Computed values

Calculations on GeMg2P4Si (I-4) with optB88-vdW yield a theoretical E_g (direct) of 1.577 eV.
Calculations on FeMg3O4 (Cmmm) with LDA (remark: not the ground state) yield a magnetic moment of 0.0 μ_B/atom.
Calculations on Ag4Mg5Tl (P4/mmm) (+4.5% biaxial strain in the (001) plane) with r2SCAN yield a lattice strain Δd/d_0 of the (001) planes of -5.897 %.
With rMGGAC, we obtain for Br2O6Sr (C2/c) (remark: doubtful) a conduction-band effective mass of 1.32 m_0.
Calculations on SnGeO4 (Cmmm) with SevenNet-0+D3(BJ) (machine-learned potential) yield an average volume per atom of 11 Å³/atom.
With AM05, we obtain for MnNbO6Sr2 (I4/m) a density of electronic states g(E) within roughly 0.2 eV on either side of the Fermi level of 0.099 states/eV per atom, a spin polarisation near the Fermi level of 87.57 % and a maximum spin magnetic moment on a single atom of 3.089 μ_B.
With PBEsol+DMFT, we obtain for L10 CoPt (P4/mmm) (+1.12% shear strain between [100] and [001]) a largest lasting magnetic moment of any d shell in the paramagnetic regime of 1.412 μ_B, a largest instantaneous d-electron local moment of 1.849 μ_B and an effective mass enhancement of 3.284.
Calculations on CoIr2PdSi2 (P3m1) (-1% biaxial strain in the (0001) plane) with HSEsol yield a theoretical E_g of 0.0 eV.
With r2SCAN, we obtain for F6RhZn (P-3) a density of electronic states g(E) within roughly 0.4 eV on either side of the Fermi level of 0.399 states/eV per atom, a spin polarisation near the Fermi level of -70.83 %, a maximum spin magnetic moment on a single atom of 0.588 μ_B and an energy relative to the ordered R-3 structure of 123.6 meV atom⁻¹.
Calculations on 1T-vanadium disulfide (P-3m1) (at 1.5 GPa) with rev-vdW-DF2 yield an average volume per atom of 16 Å³/atom.
Calculations on MnAu2 (C2/m) with r2SCAN yield a density of 14.69 g/cm³, an average nearest-neighbor distance of 2.790 Å, a lattice parameter along the a axis of 8.977 Å, a cell length b of 4.073 Å, a cell length c of 5.760 Å and an interaxial angle β in the conventional cell of 105.5 °. In the lab, MnAu2 (body-centred tetragonal, I4/mmm) shows a density of 15.33 g/cm³ (powder, Debye-Scherrer X-ray diffraction).
Calculations on AlCd4Hf5 (P4/mmm) (+1% biaxial strain in the (001) plane) with HISS (remark: doubtful) yield an elastic strain energy of 0.897 meV atom⁻¹.
With GLLB-SC, we obtain for Br6PdS2 (P-1) (at 2 GPa) a conduction-band effective mass of 0.57 m_0.
With SevenNet-l3i5 (machine-learned potential), we obtain for GdO2SSb (Cm) a bulk modulus of 48 GPa.
Calculations on Fe2Mn3Ni2Pt (R3m) with PET-OMat-S (machine-learned potential) yield a lowest ω_opt(Γ) (< 0 if imaginary) of 42.18 cm⁻¹.
With PBEsol, we obtain for I4Rb2S (I4/mmm) an average volume per atom of 44 Å³/atom.